trigonal W3NbS6Se2 (space group P3m1), Vac(W)× defect (site 3 of 3), 48-atom cell; r2SCAN-L; density of states within about 0.4 eV of the Fermi level 0.367 states/eV per atom
trigonal WCrCN (space group P3m1); DFT (LDA); density of states within about 0.4 eV of the Fermi level 0.518 states/eV per atom
hexagonal CuLaMg4 (space group P-62m); DFT (r2SCAN); density of states within about 0.4 eV of the Fermi level 0.604 states/eV per atom
orthorhombic BiCuPd14 (space group Amm2), Vac(Pd)× defect (site 4 of 7), 32-atom cell; r2SCAN+SOC; density of states within about 0.4 eV of the Fermi level 1.240 states/eV per atom
NbW4AlN6 (space group P3m1); DFT (r2SCAN); density of states within about 0.4 eV of the Fermi level 0.580 states/eV per atom
tetragonal LaBaTe2 (space group P4/mmm), Ba(La)× defect, 32-atom cell; r2SCAN+D4; density of states within about 0.4 eV of the Fermi level 0.514 states/eV per atom
rhombohedral Ga2Zn2LaCa2 (space group R-3m), Vac(Zn)× defect, 28-atom cell; HSE12s; density of states within about 0.4 eV of the Fermi level 0.484 states/eV per atom
orthorhombic NbTaGe (space group Pnma), In(Ge) defect, 1 in 8; HISS; density of states within about 0.4 eV of the Fermi level 0.268 states/eV per atom
orthorhombic Ga3Ba2Si (space group Fmmm), Cu(Si) defect, 1 in 4; r2SCAN+SOC; density of states within about 0.4 eV of the Fermi level 0.499 states/eV per atom
theta-CuAl2 (space group I4/mcm), Ti(Cu) defect, 12.5% Ti; TM; density of states within about 0.4 eV of the Fermi level 0.386 states/eV per atom
orthorhombic PdHfSb (space group Pnma); BLYP; density of states within about 0.4 eV of the Fermi level 0.431 states/eV per atom
orthorhombic AlCo5Ni6 (space group Immm); DFT (r2SCAN); density of states within about 0.4 eV of the Fermi level 0.789 states/eV per atom; spin polarisation near the Fermi level -63.63 %; largest spin moment on one atom 1.986 μB